First-principles data

Experimentally, NaNbO3 (Pm-3m) has an optical gap of 3.29 eV (cubic, powder, polymerised gel synthesis, UV-visible absorption). When cubic sodium metaniobate is calculated with GW (G0W0 from HSE06), the theoretical band gap is 3.2 eV.